PBE run on Bi2Tl(11-20) (#191), 11.5 Å slab finished: surface energy per unit area = 0.18 J/m^2
PBEsol run on Ni2TlS2 (I4/mmm), (101) surface, 3.6 Å film finished: surface energy per unit area = 0.46 J/m^2
rev-vdW-DF2 run on SrSnS2 (P21/c), (010) surface, 17.5 Å film (remark: doubtful: it includes the strain energy of another functional's geometry) finished: surface energy per unit area = 0.39 J/m^2
PBEsol+D3 run on ordered GaP0.4As0.6(11-20) (#160), 5.9 Å slab (remark: doubtful: it includes the strain energy of another functional's geometry) finished: surface energy per unit area = 0.98 J/m^2
PBEsol run on ordered W0.2Mo0.8(010) (#69), 8.9 Å slab finished: surface energy per unit area = 3.19 J/m^2
r2SCAN run on MgPb(10-10) (#166), 9.3 Å slab finished: surface energy per unit area = 0.49 J/m^2
PBEsol run on hcp Y(0001), 11.1 Å slab finished: surface energy per unit area = 1.11 J/m^2
revPBE run on 4H-Ag(0001) (#194), 4.7 Å slab (remark: doubtful: it includes the strain energy of another functional's geometry) finished: surface energy per unit area = 0.55 J/m^2 [measured: Ag (Fm-3m): mean surface energy = 1.12 J/m² (at the melting point)]
PET-MAD-S 1.6 (machine-learned potential) run on BeSnAs2 (R3m), (11-20) surface, 5.9 Å film finished: surface energy per unit area = 0.76 J/m^2
PET-MAD-S 1.6 (machine-learned potential) run on CdSb4(001) (#14), 13.6 Å slab finished: surface energy per unit area = 0.42 J/m^2
rev-vdW-DF2 run on AlSb(100) (#119), 21.7 Å slab (remark: doubtful: it includes the strain energy of another functional's geometry) finished: surface energy per unit area = 0.57 J/m^2
PET-OMat-S (machine-learned potential) run on BInP2(11-20) (#156), 3.6 Å slab finished: surface energy per unit area = 0.10 J/m^2